Computed values

We ran r²SCAN on Ti₆C₃S₂ (C2/m, #12) (-2% biaxial strain in the (100) plane) and found that its volume is 13 Å³/atom.
We ran HSE06+D3(BJ) on Pt₃PdTe₈ (R3̄m, #166) (remark: doubtful: it includes the strain energy of another functional's geometry) and found that its formation energy is -0.4 eV/atom.
When Sc₄PSe₃ (I4/mmm, #139) is calculated with SevenNet-0 (machine-learned potential), the bulk modulus is 80 GPa.
When Fe₈Co (I4/mmm, #139) is calculated with r²SCAN, the magnetic moment is 2.5 μB/atom.
We ran vdW-DF-cx on YSc₂P₃ (I4/mmm, #139) and found that its volume is 20 Å³/atom.
When Al₅Sb₃Se₃ (Pmm2, #25) (+2.4% uniaxial strain along [010]) is calculated with HLE17, the electron effective mass is 0.22 m_e.
We ran MACE-MPA-0 (machine-learned potential) on YMnCoGe2 (I-4m2) and found that its volume is 17 Å³/atom.
When Zr₄FeNi (I422, #97) is calculated with GGA-PBEsol, the volume is 18 Å³/atom.